Computed values

monoclinic Al₂InScN₄ (space group P2/m, No. 10), neutral vacancy on the N sublattice (next to 3 Al, 1 In and 2 Sc), 32-atom cell, from the pure elements by DFT (PBEsol) -> E_form 3.5 eV
AuCu3-type In₃Y (space group Pm3̄m, No. 221), neutral antisite Y on the In sublattice, 32-atom cell, In-rich by PET-OMAD-S (machine-learned potential) -> E_form 2.2 eV
cubic Al₂Mg (space group Fd3̄m, No. 227), neutral vacancy on the Al sublattice, 48-atom cell, Mg-rich by SCAN (remark: doubtful: it includes the strain energy of another functional's geometry) -> E_form 0.6 eV
orthorhombic Cu₃BaO₄ (space group Cmmm, No. 65), neutral vacancy on the Cu sublattice (site 2 of 2), 32-atom cell, from the pure elements by PET-OMAD-S (machine-learned potential) -> E_form 1.1 eV